r²SCAN with a full core hole run on amorphous In-Zn oxide (In:Zn = 1:5), O atom (neighbours Zn at 1.96 Å (which has 4 O), In at 2.13 Å (5 O), In at 2.20 Å (6 O), Zn at 2.23 Å (5 O)), defect-free, quenched sample 5, 1 eV broadening, energy scale calibrated to ZnO's measured peak (remark: such values missed their lab check; a learned potential made the glass) finished: O K-edge XANES onset energy at σ = 0.25 Mb = 531.31 eV, centroid energy of the O K-edge absorption spectrum between 528 and 548 eV = 538.31 eV, E_peak (O K-edge XAS, peak 1 of 3) = 532.6 eV, energy of the 2nd of 3 peaks in the O K-edge XANES = 540.5 eV, energy position of peak 3 of 3 in the O K-edge absorption spectrum = 547.4 eV
optB86b-vdW run on a bilayer of GaSe-type Ga2SSe (Se-Ga-Ga-S from the bottom) on ZrS2 in AbC BccB stacking, sites lettered from the bottom, anions in capitals, strained to a common lattice (remark: not checked against measurements; sensitive to the choice of valence shells) finished: energy relative to AbC AbbA stacking = 16.10 meV per unit cell, d_int (distance between the layers' facing atomic planes) = 3.149 angstrom
LAK ΔSCF on r²SCAN geometries run on amorphous Ga-Zn oxide (Ga:Zn = 2:1), O atom (neighbours Ga at 1.86 Å (which has 4 O), Ga at 1.92 Å (5 O), Zn at 1.97 Å (5 O), Zn at 2.16 Å (3 O); 3.04 Å from the defect) at an O vacancy with one H 2.0 Å away (charge -1; as H on metal; the missing O was bonded to 2 Ga and 2 Zn; the metals nearest to the vacant site are Ga at 1.5 Å, Zn at 1.6 Å, Ga at 2.0 Å, Zn at 2.7 Å and Zn at 2.8 Å) (remark: not checked against measurements; a learned potential made the glass; metals trap two of the electrons; without the cell's charged background, about 0.2 eV higher per unit of positive charge) finished: O 1s binding energy relative to the average for oxygen in the defect-free film = -0.22 eV
CCSD(T)//PBE0-D3(BJ) run on gas-phase reaction CuBr → Cu + Br (remark: the program warned about an electronic state) finished: enthalpy of bond dissociation at 298 K = 321.7 kJ/mol
G0W0@ωB97X-D3(BJ)//ωB97X-D3(BJ) run on gaseous InMe2(AsH3), name: (arsine)dimethylindium (remark: not checked against measurements) finished: ionization energy of occupied level 1, counted from the highest, degenerate levels grouped = 6.3 eV, ionization energy of occupied level 2, counted from the highest, degenerate levels grouped = 8.6 eV, ionization energy of occupied level 3, counted from the highest, degenerate levels grouped = 9.1 eV, ionization energy of occupied level 4, counted from the highest, degenerate levels grouped = 10.1 eV, ionization energy of occupied level 5, counted from the highest, degenerate levels grouped = 10.3 eV, ionization energy of occupied level 6, counted from the highest, degenerate levels grouped = 12.6 eV
r²SCAN on r²SCAN+rVV10 geometries run on amorphous In2O3, reaction In-O + HCl → In-Cl + H-O of one molecule with one In-O bond, at one 2.24 Å bond picked as typical, with the attacked In bonded to 6 O, and the leaving O to 4 In at angles of 90°, 110° and 167° to the bond (remark: the same calculation in r2SCAN+rVV10 missed its lab check on reaction energies; a learned potential made the glass; other bonds change too; the search is unsure in glasses with a metal; the molecule falls apart with no barrier; includes a lasting rearrangement of the glass) finished: ΔE_rxn (vs. free molecule + empty glass, negative = favourable) = 1.66 eV
GGA-PBEsol run on wurtzite GaN with 8.33% Ca and 8.33% Zr on the cation sublattice, (0001) film, -2% biaxial strain, one Ga40Ca4Zr4N48 SQS, lowest-barrier unconstrained switching path found, 48 f.u. (remark: not checked against measurements) finished: energy barrier for polarization reversal = 96.0 meV per formula unit
r²SCAN molecular dynamics run on Si(100)-(2×1), with one Cl on each dimer atom, one impact of a neutral 25 eV F atom, incident along the normal, aimed at a point 0.1 Å from the highest Si atom, on a line that passes 0.75 Å from Cl 1.9 Å above the top and 0.10 Å from Si at the top, slab at 0 K (remark: not checked against measurements; one trajectory, not a mean) finished: relaxed depth of the F that stays below the host's highest atom, negative above it = -1.4 angstrom, number of the slab's bonds left broken between the atoms that remain, after relaxing = 2, number of new slab bonds among the atoms that stay, after relaxing = 2
r²SCAN-D4/SMD//B3LYP-D4 run on aqueous cleavage of the Si-N bond of Si(OSi(OH)3)(OH)2-NHSiH3 (a cluster model of nitride with silica on it) by F⁻ with NH4⁺, 3 additional explicit water molecules, 1 M preassociated etchant, associative pathway (remark: this method missed its lab check; the change with temperature is unreliable; ωB97M-V's Si-N barriers are far below those from measured etch rates) finished: log10 of the Eyring rate constant per bond (s⁻¹) at 80 °C and 1 M preassociated etchant = 5.8
r²SCAN on r²SCAN+rVV10 geometries run on monoclinic HfO2 with a fluorinated (001) face carrying bridging fluorine at an areal density of 7.6 nm⁻², intact adsorbed AlCl3, 0.95 nm⁻² coverage (remark: one of several forms of this termination; the surface is metastable, as it has a lower form) finished: adsorbate-induced vacuum level shift relative to the adsorbate-free surface = 0.57 eV
rev-vdW-DF2 with HSE06 band edges run on tetragonal ordered Mg0.5Zn0.5Se (P-4m2, No. 115), Ti substitutional on Mg, ordered alloy, elemental reference states for all atomic chemical potentials (remark: not checked against measurements) finished: energy of defect formation with the Fermi level at the gap centre = 1.07 eV, most stable charge state with the Fermi level at midgap = 1 e
PBE0-D3(BJ)/SMD//B3LYP-D4 with 12 explicit outer waters run on aqueous conversion of [Ti(C5H7O2)(OH)3(H2O)] and C5H8O2 into [TiO(C5H7O2)2(H2O)] with elimination of 2 H2O, ligand, in any protonation state: acetylacetonate (remark: not checked against measurements, and ωB97M-V/SMD's mean absolute error on binding constants is 2.5 log units) finished: log K value for the reaction at 25 °C = 5.7